Within r2SCAN+rVV10, Hg8Zn3CoTe12 [P1, #1] is found to have a bulk modulus B of 46 GPa.

Within DFT (r2SCAN), a (211)-oriented B2AsP surface [I-42d, #122] (remark: may be polar) is found to have a surface energy γ of 1.86 J m-2.

ThNiSn [F-43m, #216] was studied in hybrid DFT (HSE06), where its K_HSE06 equals 107 GPa, its elastic shear modulus μ at the HSE06 level equals 57 GPa and its Young's modulus calculated with HSE06 equals 145 GPa.

The (10-1) surface of Sc6N5 [C2/m] was studied in DFT (r2SCAN), where its surface energy γ equals 1.37 J m-2.

As8Se3 [R-3m, #166] was studied in r2SCAN+D4, where its mean atomic volume equals 22.8 Å3/atom.

Within DFT (r2SCAN), Cr3Pd13 [Amm2] is found to have a total magnetic moment per atom of 0.00 Bohr magnetons per atom.

a (11-21)-oriented Ti2Ta3Mo4 surface [P-3m1, #164] was studied in DFT (r2SCAN), where its work function equals 4.08 eV.

Within r2SCAN+rVV10, Ca4Ag3Zn [Pmm2, #25] is found to have a mean atomic volume of 26.2 Å3/atom.

Within r2SCAN+rVV10, Sc5SiSe4 [I4/m, #87] is found to have a mean atomic volume of 20.3 Å3/atom.

Within DFT (r2SCAN), Y2Ge [Pnma, #62] is found to have a bulk modulus B of 67 GPa.

In the lab, HfW2O8 (α, P213) shows a bulk modulus of 69 GPa (298 K). HfW2O8 [C2/c] was studied in DFT (r2SCAN), where its bulk modulus B equals 105 GPa.

In2GeSe [I-42d, #122] was studied in HSEsol, where its computed direct band gap equals 0.46 eV, its computed band gap with SOC equals 0.36 eV, its theoretical density equals 5.52 g/cc and its ΔE vs. competing phases equals 28 meV per atom.

Within DFT (r2SCAN), a copper interstitial defect in Ti3Ni7 [C2/m, #12] (remark: with the framework broken) is found to have an Eb of one added Cu atom of -2.99 eV.

Ba5SrO6 [C2/m, #12] was studied in DFT (r2SCAN), where its static permittivity εs in the screened Coulomb potential of a point charge equals 48.0.

defect chalcopyrite ZnGa2S4 [I-4] was studied in DFT (r2SCAN), where its ionisation energy of a hydrogen-like donor equals 50.2 meV, its effective Bohr radius of a hydrogenic donor equals 16.7 Å and its static permittivity εs in the screened Coulomb potential of a point charge equals 8.6.

Within DFT (r2SCAN), the (100) surface of CePt2Si2 [P4/nmm] is found to have a work function of 4.03 eV.